Calculated properties

Formula & Space group & Case & Functional & Remark & Result \\
\hline
clean Ta(110) & - & ordered monolayer of the carboxylic acid C12H22O2 (R-COOH → RCOO* + ½ H2, R = undec-10-enyl), 5.21 molecules per nm², 2 per cell & r²SCAN+rVV10 on rev-vdW-DF2 geometries & not checked against measurements & φ (uncoated substrate) 5.00 eV \\
clean (101)-oriented anatase-type TiO₂ surface & - & N atom (in C2H6N; bonded to 2 C, and to Ti of the surface; one of 2 alike) of the adsorbed product of the step Hf(NMe2)3* → Hf(NMe2)2* + NMe2* (earlier: Hf(NMe2)4 dissociates at its bond to NMe2), coverage 0.86 per nm² & HSE06 ΔSCF on r²SCAN+rVV10 geometries & not checked against measurements; the product may have lower forms & ΔEB(N 1s) vs. N bonded to 2 C and 1 Hf in Hf(NMe2)4(g) 0.29 eV \\
zincblende GaAs & F-43m & F incorporated on the As sublattice, net spin 1 μB at charge +1 and 0 μB at charge 0 & DFT-HSE06 & one charge is never the lowest (negative U); it has rearranged away from the named sites; from an extrapolated curve; such values missed their lab check & structural relaxation energy of the q = +1 state from the atomic positions of the q = 0 state 0.72 eV \\
monoclinic HfO2 & P21/c & In on Hf's site next to Sc on Hf's site, charge -1, spin 1/2, about C1 symmetry, nucleus: Hf with 7 O at 2.05 to 2.25 Å, 2.1 Å from the atom with the most spin & DD-PBE0 on HSE06 geometries & a lower, rearranged state exists; the isotropic part lacks core polarization & ¹⁷⁷Hf Fermi contact hyperfine interaction -17.7 MHz; ¹⁷⁷Hf anisotropic hyperfine parameter b (A∥ = a + 2b) -0.70 MHz \\
[WOF₂(OH)₃]²⁻ dianion in the aqueous phase & - & octahedral, doublet & B3LYP-D4/C-PCM with no outer waters & - & highest harmonic frequency 3778 cm⁻¹ \\
amorphous 4:2:3 indium-gallium-zinc oxide & - & Ga atom (neighbours O at 1.84 and 1.88 Å; H at 1.56 and 1.67 Å; nearest metal Zn at 2.93 Å; 1.55 Å from the defect) at an O vacancy holding two H (charge 0; as two H on metals; the missing O was bonded to 1 In, 1 Ga and 2 Zn; nearest metals Ga at 1.6 Å, Zn at 1.9 Å, In at 2.5 Å, Zn at 2.7 Å and Zn at 3.4 Å) & DFT-r2SCAN & such values missed their lab check; a learned potential made the glass & ⁷¹Ga quadrupole coupling C_Q (eQV_zz/h) -21.6 MHz; quadrupolar asymmetry 0.08 \\
amorphous Ga₂O₃ (a-Ga₂O₃) & - & Ga atom (bonded to 4 O; 3.81 Å from the defect) at interstitial H (charge -1; as H on metal; nearest metals Ga at 1.6 Å, Ga at 1.8 Å, Ga at 3.3 Å, Ga at 3.3 Å and Ga at 3.4 Å) & LAK on r²SCAN geometries & such values missed their lab check; a learned potential made the glass; usually not the lowest form at this charge & ⁷¹Ga quadrupole coupling C_Q (eQV_zz/h) 13.5 MHz \\
layered hexagonal (held flat) AlN with Zn on 8.33% of the cation sites and Ti on 8.33% of the cation sites & - & clamped to the wurtzite phase's (0001) plane at 0% biaxial strain, one quasi-random Al40Zn4Ti4N48 cell & DFT-r2SCAN & the same calculation in HSE06 missed its lab check & calculated band-gap energy (counting any defect levels) 1.44 eV \\
wurtzite ZnO with Sc on 8.33% of the cation sites and compensating vacancies on 4.17% of the cation sites & - & stress-free, one quasi-random Zn42Sc4O48 cell, single domain & DFT-PBEsol & the same calculation in r2SCAN+rVV10 missed its lab check & piezoelectric tensor component d31 -17.4 pm/V; piezoelectric tensor component d15 -11.0 pm/V \\
the gas-phase reaction V(SiMe3)Cl3 → VCl3 + SiMe3 & - & - & ωB97M-V//PBE0-D3(BJ) & not checked against measurements & reaction Gibbs free energy at 700 K and 1 bar 34 kJ/mol \\
diamond-cubic Ge & Fd-3m & substitutional Cd, at the measured lattice, charge 0, spin 1, about C3v symmetry, nucleus: Ge with 3 Ge at 2.41 to 2.44 Å and 1 Cd at 2.57 Å, with the most spin, mean of 3 alike & DD-PBE0 on HSE06 geometries & probably depends on the cell's size; sensitive to the k-mesh; the isotropic part lacks core polarization & isotropic component of the germanium-73 hyperfine tensor -7.50 MHz; ⁷³Ge dipolar hyperfine constant T (A∥ = a_iso + 2T) -3.76 MHz \\
single Os atom adsorbed on the bare Ta-terminated θ-TaN(0001) surface & - & - & transition-state theory on RPBE with rev-vdW-DF2's prefactor & the same calculation in r2SCAN+rVV10 missed its lab check on barriers & hopping rate per path in the easiest direction at 25 °C 12000 s⁻¹; hopping rate per path in the easiest direction at 100 °C 550000 s⁻¹; hopping rate per path in the easiest direction at 250 °C 4.2e+07 s⁻¹; hopping rate per path in the easiest direction at 400 °C 4.7e+08 s⁻¹ \\
amorphous Hf2Si2O5N2 & - & reaction Hf-O + HCl → Hf-Cl + H-O of one molecule with one Hf-O bond, at one 2.02 Å bond picked for a low transition state, with the attacked Hf bonded to 3 O and 2 N, and the leaving O to 1 Si and 1 Hf at an angle of 104° to the bond, with the molecule beside it, before it reacts & r²SCAN+rVV10 & a learned potential made the glass & Bader charge on the attacked Hf atom 2.53 e; Bader charge q(O) of the leaving atom -1.49 e; Bader charge on the Cl atom of the molecule -0.36 e; partial charge (Bader) on the transferred H 0.37 e \\
m-ZrO₂ & - & vacancy–Y defect pair (Vac_O–Y_Zr), charge 0, spin 1/2, on the O site with 3 Zr at a mean 2.09 Å, about C1 symmetry, nucleus: O with 4 Zr at 2.09 to 2.27 Å, 4.99 Å from the atom with the most spin & DD-PBE0 on HSE06 geometries & - & ¹⁷O isotropic hyperfine coupling constant -6.42 MHz; anisotropic ¹⁷O hyperfine coupling constant b (A∥ = a + 2b) -1.38 MHz; eQV_zz/h at the ¹⁷O nucleus -0.72 MHz; integrated spin magnetization in the atom's Voronoi volume 0.009 electrons \\
α-Ga₂O₃:Nb (R-3c) with Nb_Ga on 3.12% of Ga sites, 1.3×10²¹ cm⁻³ & - & periodic array of neutral dopants, at the undoped r2SCAN lattice, no spin-orbit coupling & TASK on r²SCAN geometries & not checked against measurements & Nb-projected weight of the conduction-band edge 0.4 %; minority-spin CBM minus majority-spin CBM 0.033 eV \\
adsorbed TiI₄ on the Al-terminated γ-phase TiAl(110) slab with a preadsorbed H coverage of 8.8 nm⁻² & - & 1.37 nm² cell & r²SCAN+rVV10//rev-vdW-DF2 & the same calculation in rev-vdW-DF2 missed its lab check on clean surfaces; the energy of spin polarization is rev-vdW-DF2's; the slab's lower magnetic state isn't used; it binds differently on the clean surface & adsorption energy relative to that on the clean surface (positive = destabilized) -1.75 eV \\
Si(100)-(2×1), with one H on each dimer atom, then modified (added HF: 2.5 per nm²) & - & recoil ejection of F from the surface, kick along the outward normal to the F atom, which has 1 F-Si bond to the surface and is outermost, 1.18 nm² cell at 0 K, one trajectory after a recoil of 5.077 eV, the departing fragment being the kicked atoms with any ligands that hung on them, less any that have broken away & r²SCAN molecular dynamics & may be off, as the trajectory didn't conserve energy well & normal kinetic energy of the departing fragment at 7.81 fs 3.85 eV; normal kinetic energy of the departing fragment at 16.73 fs 1.96 eV; normal kinetic energy of the departing fragment at 51.23 fs 0.58 eV; normal kinetic energy of the departing fragment at 67.73 fs 0.32 eV; normal kinetic energy of the departing fragment at 148.73 fs 0.90 eV; normal kinetic energy of the departing fragment at 282.23 fs 0.01 eV \\
chd adsorbed on Ru(0001) precovered with 1.3 hfac per nm² & - & 1.59 nm² cell, chd: 1,3-cyclohexadiene, hfac: hexafluoroacetylacetonate & RPBE//rev-vdW-DF2 & the same calculation in rev-vdW-DF2 missed its lab check on clean surfaces & adsorption energy (negative values indicate binding) -0.80 eV \\
gas-phase oxygen transfer Cu(acac) + N2O → CuO(acac) + N2 & - & acac: acetylacetonate & PBE0-D3(BJ) on a saddle from the learned potential OrbMol-v2 & not checked against measurements; DFT didn't confirm this saddle; a far lower saddle may exist & electronic energy change from the separated reactants to the transition structure on the singlet potential energy surface 119.2 kJ/mol \\
VSi2 & P6222 & B trapped at a vacancy of V, B next to 4 Si and 3 V, including the vacancy's formation, B taken from α-rhombohedral B, removed V referred to the pure element & r²SCAN+rVV10 on rescaled r²SCAN geometries & not checked against measurements & dissolution energy neglecting zero-point vibrations 4.25 eV \\
H at the Σ11 (113)[1-10] symmetric tilt grain boundary of fcc Ag & - & most stable interstitial site, one solute atom per 0.70 nm² & DFT-r2SCAN & this method missed its lab check & solute binding energy relative to an interstitial site in bulk Ag, negative if bound -0.08 eV \\
2H-WSe2 (P63/mmc) with F on 6.25% of the Se sites (2.0×10²¹ cm⁻³) & - & bulk layered crystal, periodic array of neutral dopants, at the undoped r2SCAN+rVV10 lattice, site symmetry m, no spin-orbit coupling & TASK on r²SCAN+rVV10 geometries & not checked against measurements; another form is close in energy, and other methods may prefer it & calculated center of gravity of the majority-spin in-gap impurity band relative to the valence-band maximum 0.28 eV; calculated lower edge of the majority-spin in-gap impurity band relative to the VBM 0.12 eV; calculated upper limit of the majority-spin band of impurity gap states above the valence-band maximum (VBM) 0.41 eV; electron filling of the in-gap majority-spin dopant band 100 %; percentage fluorine character of the dopant-induced in-gap band in the majority spin channel 6 %; total projected weight on F's neighbors of the in-gap impurity states in the majority spin channel 75 % \\
Se-site-doped 2H-MoSe₂ (P63/mmc) with an atomic ratio Sb/(Se + Sb) of 1% (3.2×10²⁰ cm⁻³) & - & bulk layered crystal, periodic array of neutral dopants, at the undoped r2SCAN+rVV10 lattice, no spin-orbit coupling & TASK on r²SCAN+rVV10 geometries & the same calculation in HSE06 missed its lab check & calculated Eg(doped) − Eg(undoped), taken between host-like band edges -0.032 eV \\
SiHI₂ on Si-terminated tetragonal MoSi₂(112) with 6.5 preadsorbed Br atoms per nm² & - & 1.24 nm² cell & rev-vdW-DF2 & this method missed its lab check on clean surfaces; the surface itself rearranges; the layer rearranges into a higher form than its reference, and a lower one may exist; an adsorbed state may be short-lived; the layer has a lower arrangement that the search missed & adsorption energy relative to that on the clean surface (positive = destabilized) 1.12 eV \\
B in place of Si at the Pnma NiSi(010)–2L graphene coincidence interface & - & substituting for Si 3.6 Å from the interface plane, one solute atom per 1.13 nm², matched at 4:21 surface cells, rotated by 12.6°, graphene strained by 2.4% and 1% & r²SCAN+rVV10 & not checked against measurements; an idealized interface, with no sites tried inside the graphene & E_seg relative to a substitutional site in bulk NiSi (negative if bound) -0.78 eV \\
Rh & Fm-3m & in shear on (001) along [110], other stresses relaxed & DFT-PBEsol & the same calculation in r2SCAN missed its lab check; in r2SCAN an instability sets in before the peak & theoretical strength in shear τth (first local maximum of the Cauchy stress) 25.6 GPa \\
Ni2Al3 & P-3m1 & interstitial Br, another low site, Br next to 6 Al and 1 Ni, host Ni displaced off the lattice sites, 0.78 Å from the nearest ideal Ni site & DFT-r2SCAN & - & QTAIM atomic charge q(Br) -1.13 e; bromine atomic volume V from Bader partitioning 22.9 Å3 \\
AFE Pbca ZrO₂ containing substitutional N (3.12% of anion sites) and compensating O vacancies (1.56% of O sites) & - & clamped to the polar phase's (001) plane at 0% biaxial strain, in its own lowest orientation, Zr32O61N2 cell & DFT (LDA) & not checked against measurements & energy difference from the polar Pca2_1 film, E − E_film(Pca2_1) -8.8 meV per formula unit \\
cobalt silicide CoSi₂ & Fm-3m & Bi diffusing by the vacancy mechanism, on Si's site, paired with a vacancy of Si & PBEsol on r²SCAN geometries & not checked against measurements; activation energies built on it missed their lab check & 3D migration barrier 1.89 eV; highest saddle-point energy for solute jumps, relative to the most stable solute–vacancy pair 1.89 eV \\
BPSG dielectric containing three boron and two phosphorus atoms per 14 silicon atoms (represented by Si₂₈B₆P₄O₇₅) & - & reaction Si-O + HCl → Si-Cl + H-O of one molecule with one Si-O bond, at one 1.61 Å bond picked as typical, with the attacked Si bonded to 4 O, and the leaving O to 2 Si at an angle of 147° to the bond, before the molecule comes & r²SCAN+rVV10 & the glass is a bond-switching model & Bader charge on the attacked Si atom 3.27 e; Bader charge q(O) of the leaving atom -1.64 e \\
SiH₂I₂(a) → SiH₂I(a) + I(a) on Si-terminated NiSi₂(111) predosed to a coverage of 7.8 Cl atoms/nm² & - & 1.15 nm² cell & rev-vdW-DF2 & this method missed its lab check on clean surfaces' barriers; the surface itself rearranges; the layer rearranges into a higher form than its reference, and a lower one may exist; the barrier may be too high, as the path starts above the reactants' lowest state & Ea of the reverse step, with the products adsorbed apart as the reference 0.92 eV \\
H-passivated diamond(111) surface, with every outermost C atom capped by one H & - & ordered monolayer of the alkene C12H7F17 (C-H* + R-CH=CH2 → C-CH2CH2R*, R = 1H,1H,2H,2H-perfluorodecyl), 3.04 molecules per nm², 1 per cell & rev-vdW-DF2 & this kind of calculation missed its lab check; such tilts were far too large & angle between the chain axis and the surface normal 45 deg \\